CdSn$_4$SeTe$_4$ (No. 42), on the lattice of PbSn4SeTe4
functional: DFT (PBE)
mean distance to the nearest neighbour: 3.019 Å
mean distance from the Cd site to its 6 nearest neighbours: 3.204 Å

Zn$_5$HgS$_6$ (No. 156)
functional: DFT (r2SCAN)
formation energy: -0.83 eV per atom

Al$_3$PAsSb (No. 44)
functional: DFT (PBEsol)
remark: without LO-TO splitting
highest zone-center phonon: 400 cm⁻¹

A15 Mo$_3$Si (No. 223), +3% shear strain between [110] and [001]
functional: DFT (PBEsol)
remark: doubtful
density of states within about 0.2 eV of the Fermi level: 0.491 states/eV per atom

Hg$_2$ZnTe$_3$ (No. 5), +0.5% uniaxial strain along [100]
functional: hybrid DFT (HSE06)
theoretical smallest direct gap: 1.462 eV

ordered Ba0.5Sr0.5HfO3 (Cmmm), -1.5% [100] uniaxial strain
functional: HSE06@PBE
theoretical band gap: 5.43 eV

NaCoTi2O6 (P4mm)
functional: PBE+U
magnetic moment: 0.20 μB per atom

Ga$_2$InBN$_4$ (No. 8)
functional: MACE-MPA-0 (machine-learned potential)
formation energy: -0.20 eV per atom

Li$_4$NiPdAs$_4$ (No. 12), +0.5% biaxial strain in the (001) plane
functional: DFT-LDA
volume: 16.7 Å³ per atom

LiCaGa (No. 187), on the lattice of LiCaSn
functional: DFT (PBEsol)
remark: doubtful
density of states within about 0.2 eV of the Fermi level: 0.834 states/eV per atom

Si$_2$GeSn (No. 25), +3% biaxial strain in the (001) plane
functional: DFT-LDA
lowest optical phonon at the zone centre (negative if imaginary): 79.73 cm⁻¹

ZrTiO$_4$ (No. 115)
functional: DFT (PBE)
volume: 10.9 Å³ per atom